DFT results

compound	space group	system	theory	remark	result
cubic perovskite CaNbO3	Pm-3m	-	PBEsol	-	lowest optical phonon at the zone centre (negative if imaginary) -93.59 cm⁻¹
rhombohedral Eu₃Sn₂Se₂Te₃	R3m	-	MACE-MPA-0 (machine-learned potential)	-	shear modulus (Hill average) 21.69 GPa; Young's modulus (Hill average) 54.84 GPa; elastic constant C11 65.13 GPa; elastic constant C12 21.63 GPa; elastic constant C13 29.13 GPa; elastic constant C33 58.61 GPa
RbK2TlBr4	P2/m	+3.6% biaxial strain in the (001) plane	MACE-MPA-0 (machine-learned potential)	-	energy relative to the unstrained cell 4.213 meV/atom; mean in-plane stress, positive in tension 0.510 GPa
orthorhombic Rb₂TeS₂	Cmc2₁	-	B3PW91	-	calculated smallest direct gap 2.374 eV
ZrPdP	P-62m	-	optB86b-vdW	-	density of states within about 0.2 eV of the Fermi level 0.675 states/eV per atom
tetragonal Sc-Co-In compound Sc₃CoIn₂	P4/mmm	-	BEEF-vdW	-	bulk modulus 73 GPa
orthorhombic Al₄PAsSb₂	Pmm2	-	PBEsol	without LO-TO splitting	highest zone-center phonon frequency 390 cm⁻¹
BaZr2As2	I4/mmm	-	r²SCAN+SOC	-	density of states within about 0.2 eV of the Fermi level 0.701 states/eV per atom